Calculated properties

- Li4Pu3S8Y [R-3m]: hybrid DFT (HSE06) calculated E_gap 2.01 eV
- lithium hexafluoroantimonate (LiSbF6) [R-3]: GW (G0W0 from r2SCAN) calculated E_gap 10.60 eV
- Br4Er4Os [C2/c]: hybrid DFT (HSE06) (remark: 4f levels left out) calculated E_gap 1.33 eV
- CaCeK2Se4 [P2/m]: hybrid DFT (HSE06) calculated E_gap 1.78 eV